Simulation summary

Compound  Space group  Theory  Excess enthalpy over a mechanical mixture of R3m Mg3Hg2STe4 and R3m Mg3Hg2SeTe4 [meV per atom]
monoclinic ordered Mg0.6Hg0.4Se0.1S0.1Te0.8  Pm, #6  HSE  -0.864